Calculated properties

Formula, System, Theory, Remark, Result
α-cristobalite SiO2(101) at a coverage of 4.9 NH2 nm⁻², "band of the antisymmetric deformation of CH3 bonded to C (mixed with the scissor of CH2 bonded to C and N; antisymmetric deformation of CH3 bonded to N; 7 modes per cell) at the reacting site after the step N-H* + Hf(NEtMe)4 → N-Hf(NEtMe)3* + HNEtMe, supercell cross-section 1.6 nm²", r2SCAN+rVV10, such values missed their lab check in r2SCAN+rVV10; one of several forms of this termination; the product may have lower forms, intensity-weighted harmonic frequency ΣI_iω_i/ΣI_i 1478 cm^-1; vibrational wavenumber in the harmonic approximation with hydrogen exchanged for deuterium 1064 cm^-1
gaseous LaF2⁺, "singlet, cation of: lanthanum difluoride", ωB97X-D3(BJ), -, harmonic vibrational frequency of mode 1 of 3 (ascending order) 129 cm^-1; harmonic vibrational frequency of mode 2 of 3 (ascending order) 600 cm^-1; harmonic vibrational frequency of mode 3 of 3 (ascending order) 617 cm^-1
cubic gallium monoarsenide, "Si on the As site next to Si on the Ga site (Si_As–Si_Ga), charge 0, C3v symmetry, local vibrational mode: the 3rd highest of 4, 2-fold degenerate", HSE06 at r2SCAN's lattice, -, vibrational wavenumber in the harmonic approximation using a cell with 64 sites and a single k point 365 cm^-1
gaseous InClI, name: chloroiodoindium, ωB97X-D3(BJ), -, harmonic vibrational frequency of mode 1 of 3 (ascending order) 70 cm^-1; harmonic vibrational frequency of mode 2 of 3 (ascending order) 206 cm^-1; harmonic vibrational frequency of mode 3 of 3 (ascending order) 354 cm^-1